{"compound": "the gas-phase reaction SnMe3(NEt2) → SnHMe3 + EtN=CHMe", "method": "r2SCAN-D4//PBE0-D3(BJ)", "remark": "not checked against measurements", "reaction enthalpy change, ΔH_rxn (298 K) [kJ/mol]": 69.8}
{"compound": "gas-phase reaction VEt4 + H2O → VEt3(OH) + C2H6", "method": "r2SCAN-D4//PBE0-D3(BJ)", "remark": "not checked against measurements", "reaction enthalpy change, ΔH_rxn (298 K) [kJ/mol]": -160.6}
{"compound": "gas-phase reaction WO2Br → WOBr + O", "method": "CCSD(T)//PBE0-D3(BJ)", "remark": "not checked against measurements", "molar enthalpy of reaction at 298 K [kJ/mol]": 683.3}
{"compound": "the gas-phase ligand exchange SiBr4 + AlCl3 → SiBr3Cl + AlBrCl2", "method": "ωB97M-V//ωB97X-D3(BJ)", "remark": "not checked against measurements", "enthalpy change from reactants to products at 298 K [kJ/mol]": -4.7, "Gibbs free energy of reaction at 100 °C and 1 bar [kJ/mol]": -12.9, "Gibbs free energy of reaction at 200 °C and 1 bar [kJ/mol]": -15.2, "Gibbs free energy of reaction at 300 °C and 1 bar [kJ/mol]": -17.6, "Gibbs free energy of reaction at 400 °C and 1 bar [kJ/mol]": -19.9}